cubic GaSb, biaxially strained by +1.6% in the (110) plane
functional: PBE+D4
volume: 29.6 Å³ per atom